Calculated properties

When a Hf atom (in C9H16HfN2; bonded to 2 N and 6 C, and to 2 O of the surface) of the adsorbed product of the step O-Hf(C5H5)(NMe2)2* + O → O-Hf(C5H5)(NMe2)(NMeCH2)* + OH (earlier: HfCp(NMe2)3 binds at O-H and loses NMe2 as HNMe2) on (-111)-oriented monoclinic HfO2 after surface hydroxylation (2.3 × 10¹⁴ terminal and 2.3 × 10¹⁴ bridging OH groups/cm²) (adsorbate coverage of 0.76 per nm²) is calculated with HSE06 ΔSCF on r2SCAN+rVV10 geometries (remark: its lab check passed, but had no case like this; the product may have lower forms; less sure for a transition metal in a compound), the Hf 4f7/2 CLS relative to the substrate component is -0.44 eV.